Task: estimate the transition-state theory on ωB97M-V//r2SCAN+rVV10 result for tricarbonyl(trimethylenemethane)ruthenium adsorbed on a full inhibitor layer of butanoic acid (bound by nPrCOOH + OH* → C4H7O2* + H2O; 0.7 per nm²) on methylated amorphous SiO2 as a model for SiOCH, with 2.8 Si–CH3 nm⁻² and 1.4 OH nm⁻² (lateral cell area: 1.45 nm²) (remark: not checked against measurements; one patch of a glass that a learned potential made; the slab may have a lower form; with estimated vibrations).
Answer: log10 of the rate constant of molecular desorption in s⁻¹ (150 °C) 11.8 and log10 of the rate constant of molecular desorption in s⁻¹ (250 °C) 12.9